First-principles data

compound, system, method, remark, Bader topological charge of Ne [e], maximum displacement magnitude among the glass matrix atoms [Å], glass strain energy [eV]
amorphous ZnSnO3, "one Ne atom, at one cell's bottleneck, in a ring of 4 Sn, 1 Zn and 5 O atoms, centred 1.63 Å from the nearest atom of the undisturbed glass, closest contact Ne to O 2.20 Å, at the transition state", r2SCAN+rVV10, a learned potential made the glass; the energy may include a settling of the glass, -0.07, 0.61, 0.87